DFT results

According to DFT (PBEsol), a (101)-oriented film of Ti<sub>4</sub>PtZn (about 9 Å thick, with Nb for the outermost Ti) has an E<sub>vac</sub> − E<sub>F</sub> of 3.74 eV.